Computed values

| formula | case | method | remark | result |
|---|---|---|---|---|
| bare Cu(111) | Br atom (in BBr2; bonded to B, and to Cu of the surface) of reacted BBr3 (split into BBr2 (on Cu) and Br (on Cu)), coverage 1.14 per nm² | PBEsol ΔSCF on r²SCAN+rVV10 geometries | its lab check passed, but had no case like this; other products may be lower | BE(Br 3d5/2) relative to the Fermi edge with single-line experimental calibration 69.29 eV |
| hydroxylated α-cristobalite SiO2(101) (single silanols, 4.9 OH/nm²) | Br atom (in Br2HHfO; bonded to Hf; one of 2 alike) of the adsorbed product of the step O-HfBr3* + H2O → O-HfBr2(OH)* + HBr (earlier: HfBr4 binds at O-H and loses Br as HBr), surface coverage 0.61 nm⁻² | PBEsol ΔSCF on r²SCAN+rVV10 geometries | its lab check passed, but had no case like this; the product may have lower forms | Br 3d5/2 binding energy (referenced to the vacuum level of the adsorbate-free surface, calibrated to one measured line) 74.52 eV |
| bare Al(111) | Br atom (bonded to Al of the surface) of reacted HBr (split into Br (on Al) and H (on Al)), coverage 0.91 per nm² | r²SCAN ΔSCF on r²SCAN+rVV10 geometries | its lab check passed, but had no case like this; other products may be lower | BE(Br 3d5/2) relative to the Fermi edge with single-line experimental calibration 68.39 eV |
| hydroxylated monoclinic HfO2(-111) surface (2.3 terminal OH/nm², 2.3 bridging OH/nm²) | Br atom (in Br3Hf; bonded to Hf) of reacted HfBr4 (split into Br3Hf (on Hf and O) and Br (on Hf)), surface coverage 0.76 nm⁻² | HSE06 ΔSCF on r²SCAN+rVV10 geometries | its lab check passed, but had no case like this; other products may be lower | Br 3d5/2 binding energy (referenced to the vacuum level of the adsorbate-free surface, calibrated to one measured line) 74.03 eV |
| β-Si3N4(0001) with 6.0 NH2 and 6.0 NH per nm² | Br atom (in Br3Hf; bonded to Hf; accepting an H bond from N; one of 3 alike) of the adsorbed product of the step N-H* + HfBr4 → N-HfBr3* + HBr, coverage 0.67 per nm² | HSE06 ΔSCF on r²SCAN+rVV10 geometries | its lab check passed, but had no case like this; the product may have lower forms | Br 3d5/2 binding energy (referenced to the vacuum level of the adsorbate-free surface, calibrated to one measured line) 72.03 eV |
| O-precovered Ru(0001) (0.25 ML, hcp sites, 2×2) | Br atom (bonded to 3 Ru of the surface) of adsorbed atomic Br, surface coverage 0.99 nm⁻² | r²SCAN ΔSCF on r²SCAN+rVV10 geometries | - | BE(Br 3d5/2) relative to the Fermi edge with single-line experimental calibration 69.11 eV |
| Si(100)-(2×1), with one Br on each dimer atom | surface Br atom (bonded to Si; level with the surface's top heavy atom; one of 8 alike) | r²SCAN ΔSCF on r²SCAN+rVV10 geometries | its lab check passed, but had no case like this | Br 3d5/2 binding energy (referenced to the vacuum level, calibrated to one measured line) 74.41 eV |
| hydroxylated α-Al2O3(0001) termination with 15.3 μ-OH/nm² | Br atom (bonded to Zr; accepting 2 H bonds from O; one of 4 alike) of intact adsorbed ZrBr4, surface coverage 0.73 nm⁻² | r²SCAN ΔSCF on r²SCAN+rVV10 geometries | its lab check passed, but had no case like this | Br 3d5/2 binding energy (referenced to the vacuum level of the adsorbate-free surface, calibrated to one measured line) 72.37 eV |
| Mo(110)-(2×1)-O (θ = 1/2, 3-fold hollow sites) | Br atom (bonded to Hf, and to Mo of the surface) of intact adsorbed HfBr4, surface coverage 0.89 nm⁻² | PBEsol ΔSCF on r²SCAN+rVV10 geometries | its lab check passed, but had no case like this; partly dissociated, with a bond stretched by over 18% | BE(Br 3d5/2) relative to the Fermi edge with single-line experimental calibration 69.21 eV |
| clean NiAl(110) surface | Br atom (bonded to Al and 2 Ni of the surface) of adsorbed atomic Br, surface coverage 1.08 nm⁻² | RPBE ΔSCF on r²SCAN+rVV10 geometries | its lab check passed, but had no case like this | BE(Br 3d5/2) relative to the Fermi edge with single-line experimental calibration 69.30 eV |
| clean RuAl(110) surface | Br atom (in Br3Ti; bonded to Ti, and to Ru of the surface; one of 3 alike) of reacted TiBr4 (split into Br3Ti (on Al and Ru) and Br (on Ru)), surface coverage 1.00 nm⁻² | RPBE ΔSCF on r²SCAN+rVV10 geometries | its lab check passed, but had no case like this; other products may be lower | BE(Br 3d5/2) relative to the Fermi edge with single-line experimental calibration 69.18 eV |
| gaseous indium tribromide (InBr3) | Br atom (bonded to In; one of 3 alike), isolated-molecule calculation | PBEsol ΔSCF on r²SCAN+rVV10 geometries | its lab check passed, but lacked some of these elements | Br 3d5/2 binding energy (referenced to the vacuum level, calibrated to one measured line) 76.09 eV; chemical shift ΔE_b of the bromine 3d5/2 binding energy relative to bromine bonded to hydrogen in HBr vapour -1.27 eV |